[ωB97X-V] reactant-side complex (gas-phase oxidative addition, Ni(PF3)3 + CH3CH2I → Ni(C2H5)I(PF3)3), singlet spin state: length of the C–I bond that is cleaved in the reaction = 2.14 Å, bond order (Mayer) of the C–I bond broken on going from reactants to products = 1.00, Ni–C separation for the bond created by the reaction = 3.73 Å, Mayer bond order (MBO) of the Ni–C bond created during the reaction = 0.00, Ni–I separation for the bond created by the reaction = 2.58 Å, Mayer bond order (MBO) of the Ni–I bond created during the reaction = 0.50